Calculated properties

- W2O3(PO4)2 (space group Pnma), Nb(W), 4c lattice site at (0.2, 0.25, 0.6) in reduced coordinates: r2SCAN with HSE06 band edges unpaired electrons (charge +2) 1, unpaired electrons (charge +1) 0.00, unpaired electrons (charge 0) 1, unpaired electrons (charge -1) 0.00
- copper magnesium oxide Cu2MgO4 (space group I4_1/a), V(O): r2SCAN with HSE06 band edges (remark: further charges may be stable) unpaired electrons (charge +2) 0.00, unpaired electrons (charge +1) 1, unpaired electrons (charge 0) 0.00
- lithium barium rhenium nitride LiBa2ReN4 (space group P2_1/m), N(i): r2SCAN with HSE06 band edges unpaired electrons (charge +1) 0.00, unpaired electrons (charge 0) 1, unpaired electrons (charge -1) 0.00
- polar orthorhombic zirconium oxide, As(O), position 4a, x/a = 0.13, y/b = 0.43, z/c = 0.36: r2SCAN with HSE06 band edges (remark: further charges may be stable) unpaired electrons (charge +3) 0.00, unpaired electrons (charge +1) 0.00, unpaired electrons (charge 0) 1, unpaired electrons (charge -1) 0.00